Computed values

Crystal	Space group	Case	Method	Remark	Result
second reaction intermediate for Si–N bond cleavage by HF in the silicon nitride cluster model Si(OH)$_3$-N(SiH$_3$)$_2$ in aqueous solution	-	3 further explicit waters, etchant at 1 mol/L, associative path; at this point: adduct	B3LYP-D4/C-PCM	-	Si–N distance to the leaving group 2.064 Å; Si-F bond length (entering group) 1.694 Å; angle between the newly formed bond and the leaving-group bond 175 deg
gaseous Ru(OAc)	-	name: (acetato)ruthenium	ωB97M-V//ωB97X-D3(BJ)	not checked against measurements; not a one-electron transition, so may not be a spectrum's first strong band	EA_v 0.74 eV; anion VDE 1.12 eV
non-crystalline In–Ga–Zn oxide with [In]:[Ga]:[Zn] = 2:1:3	-	O atom (bonded to 4 In; 3.75 Å from the defect) at an O vacancy (charge 0; the missing O was bonded to 2 In and 1 Zn; nearest metals Zn at 1.7 Å, In at 1.9 Å, In at 2.1 Å, In at 3.3 Å and Zn at 3.5 Å)	DFT (r2SCAN)	such values missed their lab check; a learned potential made the glass; it may ionize in a larger cell	NQCC C_Q for ¹⁷O -1.86 MHz; quadrupolar asymmetry 0.36
gas-phase dissociative ionization e⁻ + GeMe(SiH3) → Ge(SiH3)⁺ + CH3 + 2 e⁻	-	-	CCSD(T)//ωB97X-D3(BJ)	not checked against measurements	thermochemical threshold E$_{th}$(0 K) 10.17 eV
an isolated pair of neutral V and Ir atoms	-	lowest electronic state found, relative to the separate atoms	scalar-relativistic MP2	not checked against measurements; lacks spin-orbit coupling, which matters here; far from CCSD(T), as second order isn't enough	potential energy of interaction with the atoms 1.3 Å apart 20.50 eV; potential energy of interaction with the atoms 1.4 Å apart 7.853 eV; potential energy of interaction with the atoms 1.5 Å apart 0.392 eV; potential energy of interaction with the atoms 1.6 Å apart -2.999 eV
gas-phase dissociative electron attachment e⁻ + SiHMe2 → SiHMe + CH3⁻	-	-	CCSD(T)//ωB97X-D3(BJ)	not checked against measurements	thermochemical threshold E$_{th}$(0 K) 2.64 eV
a 3-atom Ru cluster on bare TiC(100)	-	unreacted with the surface	DFT (PBEsol)	the same calculation in r2SCAN+rVV10 missed its lab check; rests on an intact structure that is metastable against reacting with the surface	energy of the heaped or upright form less the flat-lying form 1.97 eV
AlHCl* → AlH* + Cl* on Mo(110)	-	-	harmonic transition-state theory on rev-vdW-DF2	this method missed its lab check on barriers; further bonds break past the saddle	log10 of the forward rate constant in s⁻¹ at 200 °C 8.5; log10 of the forward rate constant in s⁻¹ at 300 °C 9.1; log10 of the forward rate constant in s⁻¹ at 400 °C 9.5; lg(k$_{rev}$/s⁻¹) at 300 °C, site-normalised, unit coverages 8.0
an isolated pair of neutral Ru and Pt atoms	-	lowest electronic state found, spin-unrestricted	scalar-relativistic r2SCAN	-	net number of unpaired electrons at 0.4 Å 4; net number of unpaired electrons at 0.5 Å 2; net number of unpaired electrons at 0.6 Å 4; net number of unpaired electrons at 0.8 Å 2; net number of unpaired electrons at 0.9 Å 2; net number of unpaired electrons at 1 Å 2
TiN (100), bare	-	reaction SiPh(OMe)3 → C9H13O3Si* + H* (by C-H scission, with the H going to the surface's N; SiPh(OMe)3 = trimethoxy(phenyl)silane), cell footprint 1.16 nm²	r2SCAN+rVV10	this method missed its lab check on barriers; crowded by its periodic images	transition-state energy relative to the adsorbed state 1.42 eV
MgO	Fm$\bar{3}$m	Gd replacing Mg, BTE-RTA, T = 300 K, q = +1, n$_{def}$ = 1e20 cm⁻³, carrier-phonon scattering not included	HSE06 (partly with r2SCAN force constants) + T-matrix and Boltzmann transport	the same calculation in r2SCAN missed its lab check on dopants that give free carriers; the defect's scattering is probably a little low	frequency below which phonons contribute 50% of κ$_L$ 6.5 THz; phonon mean free path at 50% cumulative thermal conductivity 21 nm
reaction Si(CH3)(OC(CF3)(CHC(CF3)(O)))* → hfac* + SiCH3* on Cu(111)	-	hfac: hexafluoroacetylacetonate	harmonic transition-state theory on optB88-vdW//rev-vdW-DF2	the same calculation in rev-vdW-DF2 missed its lab check on barriers	log10 of the forward rate constant in s⁻¹ at 200 °C 8.0; log10 of the forward rate constant in s⁻¹ at 300 °C 9.0; log10 of the forward rate constant in s⁻¹ at 400 °C 9.7; lg(k$_{rev}$/s⁻¹) at 300 °C, site-normalised, unit coverages 12.1
YAG (Y3Al5O12)	Ia-3d	S on O's site	DD-RSH-CAM	an unsure finite-size correction; the host's gap may be too wide	(4+/6+) charge transition level above the VBM 2.60 eV; (4+/6+) charge transition level below the CBM 5.49 eV
rutile (TiO$_2$)	-	Gd replacing Ti	DD-RSH-CAM	-	nearest-neighbour Gd–O distance, charge state +1 2.15 Å; displacement of Gd from the lattice site in charge state +1 0.51 Å; nearest-neighbour Gd–O distance, charge state -1 2.17 Å; displacement of Gd from the lattice site in charge state -1 0.23 Å
an adlayer of CO on Si-terminated Mo5Si3(110)	-	1.01 nm² cell	r2SCAN+rVV10//rev-vdW-DF2	not checked against measurements	mean adsorption energy per adsorbate at 1.0 per nm² (negative values mean binding) -1.72 eV; mean adsorption energy per adsorbate at 4.0 per nm² (negative values mean binding) -1.55 eV; mean adsorption energy per adsorbate at 5.0 per nm² (negative values mean binding) -1.43 eV; mean adsorption energy per adsorbate at 6.0 per nm² (negative values mean binding) -1.34 eV; mean adsorption energy per adsorbate at 8.0 per nm² (negative values mean binding) -1.22 eV; mean adsorption energy per adsorbate at 9.9 per nm² (negative values mean binding) -1.08 eV
gaseous W(C2Me2)(CO)4⁺	-	doublet, cation of: (2-butyne)tetracarbonyltungsten	ωB97X-D3(BJ)	-	lowest spin population on any one carbonyl ligand from Hirshfeld analysis 0.04; highest Hirshfeld spin population on one carbonyl ligand 0.18